Task: estimate the PBEsol ΔSCF on r²SCAN+rVV10 geometries result for a surface Pd atom (bonded to 9 Pd, and to Cl of the adsorbate; level with the adsorbate-free surface's top heavy atom; one of 6 alike) beside reacted Si2Cl6 (split into Cl3Si (on Pd), 2 × Cl (on Pd) and ClSi (on Pd)) on adsorbate-free Pd(111) (adsorbate coverage of 0.95 per nm²) (remark: its lab check passed, but had no case like this; other products may be lower).
Answer: core-level Pd 3d5/2 binding energy (from the Fermi level, calibrated to one measured line) 334.98 eV and core-level Pd 3d5/2 binding-energy shift (relative to the substrate's own line) -0.10 eV